Formula & Case & Theory & Mean Rh-Cl bond length [Å] & Mean Rh-C bond length [Å] & Shortest intermolecular C-H contact [Å] & Shortest intermolecular Cl-H contact [Å] & Shortest intermolecular H-H contact [Å] & Shortest intermolecular Rh-C contact [Å] \\
\hline
solid Rh2(cod)2Cl2 & molecular crystal, SG P21/c, 4 f.u./primitive cell & rev-vdW-DF2 & 2.408 & 2.108 & 2.43 & 2.65 & 2.26 & 3.71 \\